α-cristobalite SiO2(101) with 4.9 single silanols per nm², reaction O-H* + GaMe3 → O-GaMe2* + CH4 (first ligand exchange), 1.63 nm² cell / transition-state theory on rev-vdW-DF2//r2SCAN+rVV10 (remark: r2SCAN+rVV10 missed its lab check on barriers) / log10 of the gas-surface reaction rate in s⁻¹ per free site at a reactant gas pressure of 1 Torr and 100 °C: 0.6 / log10 of the gas-surface reaction rate in s⁻¹ per free site at a reactant gas pressure of 1 Torr and 200 °C: 0.6 / log10 of the gas-surface reaction rate in s⁻¹ per free site at a reactant gas pressure of 1 Torr and 300 °C: 0.6 / log10 of the gas-surface reaction rate in s⁻¹ per free site at a reactant gas pressure of 1 Torr and 400 °C: 0.6 / log10 k (s⁻¹) for barrier crossing from the adsorbed state, 100 °C: 5.5 / log10 k (s⁻¹) for barrier crossing from the adsorbed state, 200 °C: 7.1
gaseous Co(EtCp), name: (ethylcyclopentadienyl)cobalt / ωB97X-D3(BJ) / zero point energy (ZPE): 3.813 eV
a-HfO₂ (6.7 OH/nm²), reaction O-H* + HfCp2Me2 → O-Hf(C5H5)Me2* + CpH (HfCp2Me2 = bis(cyclopentadienyl)dimethylhafnium) at a full inhibitor layer of bis(dimethylamino)dimethylsilane (bound by SiMe2(NMe2)2 + H* → SiC4H12N* + C2H7N; 1.7 per nm²), 1.19 nm² supercell, gas pressure 10 Pa / transition-state theory on r2SCAN+rVV10 (remark: not checked against measurements; an upper limit; from a constrained structure, not a true saddle; includes a rearrangement of the surface; one patch of a glass that a learned potential made; the final products' energy is unknown; the true top may be higher; with estimated vibrations) / log₁₀ of the net reaction rate per surface site (s⁻¹) at 150 °C, side reactions ignored: -25.4 / log₁₀ of the net reaction rate per surface site (s⁻¹) at 250 °C, side reactions ignored: -21.1 / log₁₀ of the net reaction rate per surface site (s⁻¹) at 350 °C, side reactions ignored: -18.1
amorphous In-Ga-Zn-O (In:Ga:Zn = 2:1:1), O atom (bonded to 2 In, 1 Ga and 1 Zn; 2.56 Å from the defect) at an O vacancy holding one H (charge +1; as H on metal; the missing O was bonded to 2 In and 2 Zn; nearest metals Zn at 1.8 Å, Zn at 2.0 Å, In at 2.3 Å, In at 2.6 Å and Ga at 3.4 Å) / HSE06 on r2SCAN geometries (remark: such values missed their lab check; a learned potential made the glass; the sign means little, as η is near 1) / nuclear quadrupole coupling constant C_Q of ¹⁷O: -1.59 MHz
InGaZnO₄ with an amorphous structure, Ga atom (with a share of the trapped electrons; neighbours O at 1.84, 1.87, 1.90 and 1.91 Å; nearest metal In at 3.07 Å; 2.26 Å from the defect) at an O vacancy (charge 0; the missing O was bonded to 1 In, 1 Ga and 1 Zn; nearest metals In at 1.8 Å, Zn at 1.9 Å, Ga at 2.3 Å, In at 2.9 Å and In at 3.5 Å) / r2SCAN ΔSCF (remark: not checked against measurements; a learned potential made the glass) / Ga 2p chemical shift in binding energy, referenced to the average of all Ga sites in the defect-free film: 0.34 eV
an O vacancy near the interface of amorphous Al2O3 on amorphous In3GaZn2O8, 3.2 Å into the amorphous Al2O3 from interface 1, at a site bonded to 3 Al / TASK (remark: one site in one model; one charge is only metastable; not converged with the cell's size; a lower structure may be missing; the same calculation in HSE06 missed its lab check) / trap energy ET − EV for the +2/+1 transition, with respect to the a-In₃GaZn₂O₈ valence band: 3.61 eV / trap energy ET − EV for the +2/0 transition, with respect to the a-In₃GaZn₂O₈ valence band: 2.88 eV
amorphous In-Ga-Zn-O (In:Ga:Zn = 2:2:1), In atom (bonded to 5 O; to 6 O without the defect; 3.83 Å from the defect) at interstitial H (charge -1; as H on metal; nearest metals Ga at 1.6 Å, In at 1.9 Å, Ga at 2.7 Å, Zn at 3.1 Å and Ga at 3.2 Å) / LAK on r2SCAN geometries (remark: such values missed their lab check, which had only other elements; a learned potential made the glass; usually not the lowest form at this charge) / ¹¹⁵In NMR quadrupolar coupling parameter C_Q: -122 MHz
free pair of neutral iron and tin atoms, lowest electronic state identified / scalar-relativistic r2SCAN / energy of the next electron configuration found above the lowest at 1 Å separation: 0.01 eV / energy of the next electron configuration found above the lowest at 1.1 Å separation: 0.04 eV / energy of the next electron configuration found above the lowest at 1.2 Å separation: 0.05 eV / energy of the next electron configuration found above the lowest at 1.3 Å separation: 0.22 eV / energy of the next electron configuration found above the lowest at 1.4 Å separation: 0.21 eV / energy of the next electron configuration found above the lowest at 1.5 Å separation: 0.23 eV
insertion channel of the gas-phase SiH₂ + TaF₅ reaction leading to Ta(SiH₂F)F₄ / CCSD(T)//ωB97X-D3(BJ) (remark: the same calculation in ωB97M-V missed its lab check on transition metals' reaction enthalpies) / H(products) − H(reactants) at 298 K: -166.3 kJ mol⁻¹
amorphous In-Ga-Zn-O (In:Ga:Zn = 3:1:1), O atom (bonded to 2 In and 1 Zn; 3.91 Å from the defect) at an O vacancy holding one H (charge +1; as H on metal; the missing O was bonded to 1 In and 3 Zn; nearest metals Zn at 2.0 Å, Zn at 2.1 Å, Zn at 2.4 Å, In at 2.5 Å and In at 3.0 Å) / DFT-r2SCAN (remark: such values missed their lab check; a learned potential made the glass) / nuclear quadrupole coupling constant C_Q of ¹⁷O: 4.83 MHz / quadrupolar asymmetry parameter ηQ: 0.59
loss of one H atom from adsorbed WHBr to the W(110) surface, leaving WBr* and H* / r2SCAN+rVV10//rev-vdW-DF2 (remark: this method puts whole depositions too far uphill) / reaction energy at infinite separation of the adsorbed species: 0.09 eV
the reaction AlH2(Me-amd)* → AlH2* + Me-amd* on Al-terminated RuAl(100), Me-amd: N,N'-dimethylacetamidinate / harmonic transition-state theory on r2SCAN+rVV10//rev-vdW-DF2 (remark: the same calculation in rev-vdW-DF2 missed its lab check on barriers; the saddle is mainly another motion than the bond's breaking) / log10 k_fwd (s⁻¹) at 200 °C: 5.9 / log10 k_fwd (s⁻¹) at 300 °C: 7.1 / log10 k_fwd (s⁻¹) at 400 °C: 7.9 / 300 °C reverse rate constant per site at unit coverages, log10(k/s⁻¹): 9.2 / log10 γ at 300 °C, γ = reaction probability per gas-surface collision: 0.0
GaN with 4.17% cation-site Sc doping in the layered-hexagonal (h-BN-type) phase, layers held planar, cell and ions relaxed to zero stress, single Ga₄₆Sc₂N₄₈ SQS cell / r2SCAN+rVV10 (remark: not checked against measurements) / energy above the wurtzite phase: 450.7 meV per formula unit
fcc Cu(111) with surface roughness modeled by 0.25 monolayer of extra Cu atoms at randomly chosen lattice positions, mean value from 2 model surfaces, 89 Å² per periodic surface cell / LAK + Boltzmann transport (remark: the same calculation in r2SCAN missed its lab check) / surface diffuseness 1 − p (0 = fully specular): 0.534 / thickness-normalised excess resistivity Δρ·d for one surface of a thick film: 6.27 μΩ cm nm
Σ43 (335)[1-10] symmetric tilt grain boundary in rock-salt TiN / DFT-r2SCAN / r_void,max (void center to nearest nucleus): 1.96 Å
K₃Au₅Pb [Imma, no. 74], r2SCAN-optimized geometry with lattice parameters a < c < b / HSE06 + Boltzmann transport with a constant mean free path (remark: not checked against measurements) / three-axis-averaged transverse orbital Δρ/ρ(0) at Bℓ = 100 T nm (ℓ the mean free path): 4.3 % / three-axis-averaged transverse orbital Δρ/ρ(0) at Bℓ = 1000 T nm (ℓ the mean free path): 100 % / longitudinal orbital magnetoresistance Δρ/ρ at Bℓ = 100 T nm, averaged over three axes: 2.3 % / longitudinal orbital magnetoresistance Δρ/ρ at Bℓ = 1000 T nm, averaged over three axes: 37 %